rhombohedral La₂BiTe (lanthanum bismuth telluride) (space group #166), (11-20) surface, 6.9 Å slab by optB88-vdW -> DOS near E_F (about ±0.2 eV) 0.488 states/eV per atom
monoclinic HfTiMoSi₆ (hafnium titanium molybdenum silicide) (space group #3), Sc atom occupying a Ti lattice site, 1 out of 4 by r2SCAN+SOC (remark: doubtful: it includes the strain energy of another functional's geometry) -> ΔE_sub 0.71 eV
tetragonal PtPdNi₂Si₂ (platinum palladium nickel silicide) (space group #99), Co atom occupying a Ni lattice site, 1 out of 8 by DFT-r2SCAN -> ΔE_sub 0.34 eV
triclinic Ge₁₁Si (space group #1), neutral Ge self-interstitial, Ge-rich limit, 36-atom supercell by DFT-HSE06 (remark: doubtful: it includes the strain energy of another functional's geometry) -> defect formation energy 4.74 eV
ScSbSe₂Te, neutral vacancy on the Se sublattice (next to 2 Sb and 1 Sc) in a sheet, 30-atom cell, μ_i = μ_i(pure element) by DFT-r2SCAN -> defect formation energy 2.33 eV
orthorhombic RbSr₂BiO₅ (rubidium strontium bismuth oxide) (space group #71), (1 0 0) surface, 6.3 Å slab by HISS+SOC -> calculated E_g 3.31 eV
trigonal Ca₃STe₂ (11-20) surface (space group #164), 8.6 Å slab by PET-OMat-S (machine-learned potential) -> surface energy 0.58 J/m²
MnP-type SnPd (1 1 0) surface, 6.6 Å slab by DFT-HSE06 -> work function Φ 4.40 eV
tetragonal HfZr₂Pd intermetallic (space group #123) by r2SCAN+rVV10 -> DOS near E_F (about ±0.4 eV) 0.889 states/eV per atom
hexagonal Nb₄AuZnC₂ (niobium gold zinc carbide) (space group #187), neutral Nb-on-Au antisite, 32-atom cell, μ_i = μ_i(pure element) by r2SCAN+rVV10+SOC (remark: doubtful: it includes the strain energy of another functional's geometry) -> defect formation energy 0.59 eV
TiVO4 (space group P21/m) by PBEsol+SOC -> largest single-site spin moment (m_max) 0.929 μ_B, largest magnitude of the atomic orbital moment μ_L 0.019 μ_B
hexagonal Pt₂Ni₃Cu₅ intermetallic (space group #187), Au atom occupying a Ni lattice site (site 2 of 2), doped with 11.1% gold by vdW-DF2 -> DOS near E_F (about ±0.4 eV) 0.808 states/eV per atom
Na2CaSnBr6 (space group R3), neutral H interstitial, 30-atom cell, from the pure elements by DFT-HSE06 (remark: doubtful: it includes the strain energy of another functional's geometry) -> defect formation energy 2.08 eV
monoclinic SnGe (tin germanide) (space group #4), neutral vacancy on the Sn sublattice (site 2 of 3), Sn-rich limit, 24-atom supercell by PET-OMat-S (machine-learned potential) -> defect formation energy 1.45 eV
Au8Sb, (110) film, about 13 Å thick, with Cu for the outermost Au by EV93 -> DOS near E_F (about ±0.2 eV) 0.361 states/eV per atom
trigonal Sr₃TiAl₂O₉ (strontium titanium aluminum oxide) (space group #164), neutral vacancy on the Al sublattice, 45-atom supercell by DFT-HSE06 -> DOS near E_F (about ±0.4 eV) 0.494 states/eV per atom